DFT results

## wurtzite AlN, O atom occupying a N lattice site (ON), charge 0, spin 1/2, about Cs symmetry, nucleus: Al with 1 O at 1.85 Å and 3 N at 1.86 to 1.89 Å, 3.21 Å from the atom with the most spin
PBEsol on HSE06 geometries results
remark: this charge is never the stable one
aluminum-27 nuclear quadrupole coupling eQV_zz/h: 8.49 MHz
∫(ρ↑ − ρ↓) dV over the atom's Voronoi cell: 0.013 electrons

## single Si antisite atom on the Ta sublattice, 4.2 Å beneath the Si-terminated (10-12) surface of TaSi2
rev-vdW-DF2 results
vertical offset of Si above the highest atoms of the clean substrate: -3.83 angstrom
off-center displacement of Si: 0.77 angstrom
d(Si–nearest Si): 2.42 angstrom
r(Si–nearest Ta): 2.65 angstrom
net charge on silicon (Bader partitioning): -0.12 e
maximum atomic displacement d_max in the host: 0.34 angstrom

## N2 adsorbed on Si-terminated ZrSi2(021) (axes c < a < b)
detailed balance with unit sticking on optB88-vdW//rev-vdW-DF2 results
remark: the same calculation in rev-vdW-DF2 missed its lab check on binding energies
log10 k_des(200 °C) in s⁻¹: 11.7
log10 k_des(300 °C) in s⁻¹: 12.3
log10 k_des(400 °C) in s⁻¹: 12.6

## aqueous [FeF2(H2O)4]⁺, octahedral, sextet
ωB97M-V/SMD//B3LYP-D4 with no outer waters results
Fe–F Wiberg BO: 0.47
WBI_min(Fe–OH2): 0.18
greatest Fe–O_w Wiberg index among the water ligands: 0.21

## CaNi12B6 (R-3m), relaxed using the r2SCAN functional
LAK results
Fermi velocity averaged over the Fermi surface: 3.06 ×10⁵ m/s

## single Al adatom on monolayer MoS2 under 1.5% of biaxial tension
GGA-PBEsol results
remark: the same calculation in r2SCAN+rVV10 missed its lab check on metal adatoms
adsorption energy referenced to the isolated gas-phase atom (negative if bound): -1.784 eV

## gas-phase reaction Pt(OAc)2 → Pt(OAc) + OAc
a collision-limit estimate on r²SCAN-D4//PBE0-D3(BJ) results
remark: not checked against measurements
upper limit of log10 k∞ (k∞ in s⁻¹) at 200 °C: -28.4
upper limit of log10 k∞ (k∞ in s⁻¹) at 300 °C: -19.7
upper limit of log10 k∞ (k∞ in s⁻¹) at 400 °C: -13.6

## hydroxylated hexagonal La2O3(0001), with 10.0 OH per nm², reaction HfCl4 → HfCl3* + Cl*, 1.20 nm² cell, gas at 10 Pa
transition-state theory on r²SCAN+rVV10 results
remark: this method missed its lab check on sticking probabilities; other bonds change too; the slab has a lower form; the surface has many forms, and lower ones may exist
log10 of the reverse rate constant in s⁻¹ at 250 °C: 3.0

## amorphous In-Ga-Zn-O (In:Ga:Zn = 4:2:3), Ga atom (bonded to 5 O at 1.86 to 2.13 Å), non-defective cell, melt-quench realization 3
LAK on r²SCAN geometries results
remark: such values missed their lab check; a learned potential made the glass
⁷¹Ga QCC (C_Q): 14.3 MHz

## an isolated pair of neutral Mg and Ar atoms, lowest electronic state found, spin-unrestricted
scalar-relativistic ωB97M-V results
remark: unlike r2SCAN's
number of unpaired electrons (n_α − n_β) at r = 0.3 Å: 0.00
number of unpaired electrons (n_α − n_β) at r = 0.4 Å: 2
number of unpaired electrons (n_α − n_β) at r = 0.6 Å: 0.00

## Al(N(CH3)2)2Br* → Al(N(CH3)2)2* + Br* on the Al-terminated Al3Ti(110) surface
harmonic transition-state theory on rev-vdW-DF2 results
remark: this method missed its lab check on barriers
lg(k_fwd/s⁻¹) at 200 °C: 9.5
lg(k_fwd/s⁻¹) at 300 °C: 10.1
lg(k_fwd/s⁻¹) at 400 °C: 10.5
log10 of the backward rate constant in site⁻¹ s⁻¹ at 300 °C and unit coverages: 11.2
log10 of the reactive sticking probability at 300 °C: 0.0

## Cu (Fm-3m), slip by 1/2[1-10] on (110)
RPBE on r²SCAN geometries results
remark: not checked against measurements
unstable stacking fault energy γ_usf with relaxation only normal to the slip plane: 635 mJ/m²

## loss of one H atom from adsorbed SiH3Br to the Mo(110) surface, leaving SiH2Br* and H*
rev-vdW-DF2 results
remark: this method missed its lab check; it probably has a faster way to split; no saddle was found on the path
forward barrier on the proposed reaction coordinate, measured from the adsorbed reactant: 0.00 eV
apparent barrier along the proposed path, referenced to the gas-phase reactant: -2.54 eV

## ZrSiO4 in the amorphous state, reaction Zr-O + H2O → Zr-OH + H-O of one molecule with one Zr-O bond, one typical site: 2.23 Å bond, attacked Zr with 7 O neighbors, leaving O with 4 Zr neighbors, angles to the bond 97°, 109° and 140°
r²SCAN on r²SCAN+rVV10 geometries results
remark: the same calculation in r2SCAN+rVV10 missed its lab check on reaction energies; a learned potential made the glass; other bonds change too; the search is unsure in glasses with a metal; the attacked bond doesn't fully break
energy of reaction from the separated gas molecule and glass, negative when energetically favored: 0.98 eV

## tetragonal (P42/nmc) Hf0.5Zr0.5O2:Ca with Ca at a cation-site fraction of 3.12% and compensating V_O at an O-site fraction of 1.56%, -1% biaxial strain relative to the polar phase's (111) plane, lowest-energy orientation for this phase, one Zr16Hf15CaO63 SQS cell
DFT-LDA results
remark: the same calculation in r2SCAN+rVV10 missed its lab check; the tetragonal cell is distorted, and is tetragonal only on average
energy referenced to the polar Pca21 film: 17.7 meV per formula unit

## N substituting for O in a stack of amorphous ZrO2 sandwiched between TiN(001) electrodes, with 5.2 nm⁻² of excess O, distance to the outermost electrode plane 9.7 Å, interface 2, in am-ZrO2, coordination 4 Zr, sheet density 8.6×10¹³ cm⁻²
r²SCAN results
remark: one site in one model; the defect moves or rebonds away from this site; not checked against measurements
formation energy at the Fermi energy of the electrode, using N2 and O2 molecules as chemical potential references: 4.03 eV

## bare TiN(100), MoO2Cl2 adsorbed on a full inhibitor layer of diethyl sulfide (bound by Et2S → C2H5S* + C2H5*; 2.2 per nm²), 1.78 nm² cell, gas at 10 Pa
transition-state theory on r²SCAN+rVV10 results
remark: not checked against measurements; with estimated vibrations
log10(θ) at adsorption-desorption equilibrium for the intact molecule, 400 °C, reactions ignored: 0.0

## InGaZnO4 in the amorphous state, In atom (bonded to 5 O; 3.53 Å from the defect) at an O vacancy holding two H (charge 0; as two H on metals; the missing O was bonded to 2 In and 1 Zn; nearest metals In at 2.0 Å, In at 2.4 Å, Zn at 3.2 Å, Ga at 3.3 Å and Ga at 3.6 Å)
LAK on r²SCAN geometries results
remark: such values missed their lab check, which had only other elements; a learned potential made the glass
C_Q(¹¹⁵In): 241 MHz

## adsorbate-free Rh (111) facet, F atom (in F5Mo; bonded to Mo, and to Rh of the surface; F-Mo 2.04 Å, F-surface Rh 2.23 Å; one of 2 alike) of the adsorbed product of the step MoF6 → MoF5* + F*, adsorption density 1.01 nm⁻²
PBEsol ΔSCF on r²SCAN+rVV10 geometries results
remark: not checked against measurements; the product may have lower forms
F 1s XPS chemical shift referenced to F bonded to Mo in the free MoF6 molecule after addition of the adsorbate-free surface's work function: -4.53 eV

## aqueous Si-O scission with HF as the etching species (SiF3-OSi(OH)2F cluster for SiO2), 3 additional explicit H₂O, etchant at 1 mol L⁻¹, associative reaction path
ωB97M-V/SMD//B3LYP-D4 results
remark: this method missed its lab check
G(TS4) − G(separated reactants) for Si-O cleavage at 25 °C: 12.5 kJ mol⁻¹
G(product complex) − G(separated reactants) at 25 °C: 4.5 kJ mol⁻¹

## wurtzite GaN doped with 16.7% La on the cation sites, (0001) film, +3% biaxial strain, one Ga40La8N48 SQS
r²SCAN+rVV10 results
remark: not checked against measurements
a: 3.412 angstrom
lattice constant c: 5.221 angstrom

## Σ61 (650)[001] symmetric tilt grain boundary in fcc Al
r²SCAN results
r_max of interstitial sites (site centre to nearest nucleus): 2.27 angstrom

## 3-atom Ni cluster on α-cristobalite SiO2(101) at 4.9 F nm⁻², unreacted on the surface
rev-vdW-DF2 results
remark: the same calculation in r2SCAN+rVV10 missed its lab check; an atom lies within the surface; rests on an intact structure that is metastable against reacting with the surface
energy of the heaped or upright form less the flat-lying form: -0.02 eV

## gaseous MoOBr2⁻, doublet, anion of: dibromooxomolybdenum
ωB97X-D3(BJ) results
ZPE correction: 0.120 eV